Simulation summary

1. AlMg₂Pt₂ (space group I4/mmm, #139): r2SCAN meta-GGA crystal density 9.69 g/cm³, ΔE vs. competing phases 115 meV per atom, cohesive energy Ec 4.49 eV per atom, N(EF) 0.24 per eV per atom
2. B₅BeLuY₂ (space group Amm2, #38): r2SCAN meta-GGA crystal density 6.15 g/cm³, ΔE vs. competing phases 65 meV per atom, cohesive energy Ec 5.79 eV per atom, N(EF) 0.37 per eV per atom
3. InO₂Sn (space group I4/mmm, #139): r2SCAN meta-GGA crystal density 6.07 g/cm³, cohesive energy Ec 4.29 eV per atom
4. Cd₂Y (space group P6/mmm, #191): r2SCAN meta-GGA crystal density 7.14 g/cm³, ΔE vs. competing phases -34 meV per atom, cohesive energy Ec 2.47 eV per atom, N(EF) 0.61 per eV per atom